First-principles data

When a Sc_Si center in α-quartz SiO2 is calculated with DD-RSH-CAM (remark: this charge state isn't settled), the minimum Sc–O interatomic distance in charge state 0 is 1.87 Å, the Δr(Sc) from the lattice site, q = 0 is 0.40 Å, the minimum Sc–O interatomic distance in charge state -1 is 1.91 Å and the Δr(Sc) from the lattice site, q = -1 is 0.20 Å. When a Sc_Ti center in rutile (TiO2) is calculated with r2SCAN, the minimum Sc–O interatomic distance in charge state +1 is 1.97 Å and the Δr(Sc) from the lattice site, q = +1 is 0.30 Å. When a Sc_Si center in Si2ON2 (#36) is calculated with r2SCAN, the minimum Sc–O interatomic distance in charge state 0 is 1.88 Å, the Δr(Sc) from the lattice site, q = 0 is 0.42 Å, the minimum Sc–O interatomic distance in charge state -1 is 1.92 Å, the Δr(Sc) from the lattice site, q = -1 is 0.23 Å, the minimum Sc–N interatomic distance in charge state -3 is 2.05 Å and the Δr(Sc) from the lattice site, q = -3 is 0.49 Å.